reaction Ir(C2H4)2(Cp)* → Ir(cyclo[CCHCHCHCH])(C2H4)2* + H* on Ir(111) precovered with 5.0 O per nm², A = 1.61 nm² by rev-vdW-DF2 (remark: this method missed its lab check on clean surfaces' barriers; the barrier may be too low, as DFT didn't follow the whole path; any barrier to entering the layer is left out; no saddle, as the path falls straight to the products) -> maximum energy along the proposed reaction path, relative to the gas-phase reactant -0.92 eV